With TASK, we obtain for V_Ga near the interface of SiO2 on polar Al0.25Ga0.75N surfaces (3.9 Å into the Al0.25Ga0.75N from interface 2 (N-face (000-1) Al0.25Ga0.75N against SiO2), site bonded to 4 N) (remark: one site in one model; the defect moves or rebonds away from this site; not converged with the cell's size; the same calculation in HSE06 missed its lab check) a +3/+2 trap level above the Al0.25Ga0.75N valence band edge of 0.63 eV.